Calculated properties

An O atom (bonded to 1 In and 3 Zn at 1.88 to 2.12 Å) in amorphous InGaZnO4 of low density (5.53 g/cm³) (defect-free, quenched sample 2) was studied in DFT-r2SCAN (remark: such values missed their lab check; a learned potential made the glass), where its nuclear quadrupole coupling constant C_Q of ¹⁷O equals -1.45 MHz and its η (EFG) equals 0.68.